Calculated properties

N_O in amorphous Ga-Zn oxide (Ga:Zn = 2:1), O site with Ga–O bonds of 1.94 and 2.13 Å and Zn–O bonds of 1.97 and 1.98 Å before substitution by HISS (remark: a learned potential made the glass; not checked against measurements, and a related check on crystals missed; a single hole may be bound too weakly; one site in one model) → transition level below conduction band (+1/0) 2.27 eV, transition level below conduction band (0/-1) 2.47 eV, transition level above valence band (+1/0) 1.73 eV, transition level above valence band (0/-1) 1.54 eV
substitutional N at the O site in a-InGaZnO with In:Ga:Zn = 1:1:2, mean across sites by HSE06 (remark: a learned potential made the glass; not checked against measurements, and a related check on crystals missed; the RPA puts such levels lower in energy) → transition level below conduction band (+1/-1) 1.04 eV
N_O in amorphous Ga-Zn oxide (Ga:Zn = 1:5), O site with Ga–O = 1.82 Å and Zn–O = 1.94, 2.07, 2.11 Å before defect formation by DD-PBE0 (remark: a learned potential made the glass; not checked against measurements, and a related check on crystals missed; one site in one model; includes a lasting rearrangement of the glass) → transition level below conduction band (+1/-1) 1.39 eV, transition level above valence band (+1/-1) 2.24 eV
F on O's site in amorphous In-Ga-Zn oxide (In:Ga:Zn = 2:1:2), mean over sites by HSE06 (remark: a learned potential made the glass; not checked against measurements; some sites trap no further electrons; some of its traps are shallow in r2SCAN, and may ionise in a larger cell) → transition level below conduction band (+1/-1) -0.93 eV
nitrogen substituting for oxygen in amorphous InGaZnO4 generated with a cooling rate of 3 K/ps, O site, original bond lengths 1.99 Å (Zn), 2.03 Å (In), 2.05 Å (In) by HSE06 (remark: a learned potential made the glass; not checked against measurements, and a related check on crystals missed; a single hole may be bound too weakly; one site in one model) → transition level below conduction band (+1/0) 1.12 eV, transition level below conduction band (0/-1) 0.84 eV, transition level above valence band (+1/0) 1.61 eV, transition level above valence band (0/-1) 1.89 eV
N_O in amorphous In-Ga oxide (In:Ga = 1:2), at an O position whose bonds to Ga were 1.88, 1.94, 2.03 and 2.07 Å long before the defect was created by r2SCAN (remark: a learned potential made the glass; not checked against measurements, and a related check on crystals missed; a single hole may be bound too weakly; one site in one model) → transition level below conduction band (+1/0) 0.80 eV, transition level below conduction band (0/-1) 0.94 eV, transition level above valence band (+1/0) 1.19 eV, transition level above valence band (0/-1) 1.05 eV
an O vacancy in amorphous In-Ga-Zn oxide (In:Ga:Zn = 5:1:6), 162-atom sample no. 2 by HSE06 (remark: a learned potential made the glass; not checked against measurements; the RPA puts such levels lower in energy; corrected for the glass's own relaxation) → transition level below conduction band (+2/0, between each charge's most stable site) -0.36 eV
O2 interstitial in amorphous Ga2O3, site: beside a void, form at q = 0: triplet O2, metal bonds: none on either O by HSE06 (remark: a learned potential made the glass; not checked against measurements, and a related check on crystals missed; one site in one model) → transition level below conduction band (0/-2) 1.13 eV, transition level below conduction band (0/-1) 1.14 eV, transition level below conduction band (-1/-2) 1.11 eV
self-trapped holes (a peroxide at charge +2) in amorphous In-Ga-Zn oxide (In:Ga:Zn = 5:1:3), on atoms within a few Å of an O site at the top of the valence band, originally bonded to Zn at 1.89 Å, In at 2.07 Å, In at 2.24 Å, In at 2.24 Å by HSE06 (relaxed in HSE06) (remark: a learned potential made the glass; not checked against measurements, and a related check on crystals missed; one site in one model; the glass itself moved as HSE06 relaxed it) → transition level below conduction band (+2/0) 1.32 eV, transition level below conduction band (+2/+1) 1.28 eV, transition level below conduction band (+1/0) 1.36 eV, transition level above valence band (+2/0) 0.75 eV, transition level above valence band (+2/+1) 0.79 eV, transition level above valence band (+1/0) 0.71 eV
substitutional N at the O site in a-InGaZnO with In:Ga:Zn = 4:1:1, O site with Ga–O = 1.98 Å and In–O = 2.11, 2.23, 2.43 Å before defect formation by HSE06 (remark: a learned potential made the glass; not checked against measurements, and a related check on crystals missed; the RPA puts such levels lower in energy; one site in one model) → transition level below conduction band (+1/-1) 0.62 eV
oxygen interstitial (O_i) in amorphous In-Zn oxide with In:Zn = 1:2, at a site where it rests at charge 0 as a peroxide ion, with O bonded to Zn at 1.97 Å, In at 2.09 Å, and O bonded to Zn at 2.06 Å, Zn at 2.12 Å, Zn at 2.18 Å by r2SCAN (remark: a learned potential made the glass; not checked against measurements, and a related check on crystals missed; the RPA puts such levels lower in energy; one site in one model) → transition level below conduction band (0/-2) 0.29 eV
substitutional N at the O site in a-InGaZnO with In:Ga:Zn = 1:3:2, O site originally coordinated by Ga (1.84 Å), Zn (1.88 Å) and In (2.22 Å) by HSE06 (relaxed in HSE06) (remark: a learned potential made the glass; not checked against measurements, and a related check on crystals missed; the RPA puts such levels lower in energy; one site in one model) → transition level below conduction band (+1/-1) 1.60 eV